r²SCAN+U+rVV10 run on KFeCl4 [Pnna] finished: nearest-neighbour Fe–Cl distance = 2.21 Å, nearest-neighbour K–Cl distance = 3.17 Å
r²SCAN+rVV10 run on C6H14ClNO [P21] finished: nearest-neighbour H–N distance = 1.04 Å, nearest-neighbour C–H distance = 1.09 Å, nearest-neighbour C–O distance = 1.42 Å, nearest-neighbour H–Cl distance = 2.05 Å
r2SCAN run on Rh3PdSn2 [Cmmm] finished: nearest-neighbour Rh–Sn distance = 2.68 Å, nearest-neighbour Rh–Pd distance = 2.77 Å
r2SCAN run on Zr2Ir5Sn [Pbam] finished: nearest-neighbour Zr–Ir distance = 2.72 Å, nearest-neighbour Ir–Sn distance = 2.75 Å, distance between nearest iridium atoms = 2.80 Å
r2SCAN run on MnCoIrAl [F-43m] finished: nearest-neighbour Co–Al distance = 2.57 Å, nearest-neighbour Mn–Co distance = 2.57 Å, nearest-neighbour Mn–Ir distance = 2.57 Å
r2SCAN run on Ni2CuGa2 [P4/mbm] finished: nearest-neighbour Ni–Ga distance = 2.35 Å, nearest-neighbour Ni–Cu distance = 2.63 Å
r2SCAN run on Sr2Pd2Al [C2/c] finished: nearest-neighbour Pd–Al distance = 2.55 Å, nearest-neighbour Sr–Pd distance = 3.19 Å
r2SCAN run on Ti6Ni7Ga16 [Fm-3m] finished: nearest-neighbour Ni–Ga distance = 2.42 Å, nearest-neighbour Ti–Ga distance = 2.59 Å